{"compound": "Nd₂MoO₁₀Se₂", "space_group": "P-1", "method": "HSE06", "remark": "4f levels left out", "computed minimum direct energy gap [eV]": 4.56}